Simulation summary

| Compound | Space group | Method | Average QTAIM atomic volume of Ca [Å3] | Average QTAIM atomic volume of Mn [Å3] | Average QTAIM atomic volume of Br [Å3] |
|---|---|---|---|---|---|
| Ca5MnBr12 | C2/m | r2SCAN+U+rVV10 | 13.6 | 12.6 | 39.8 |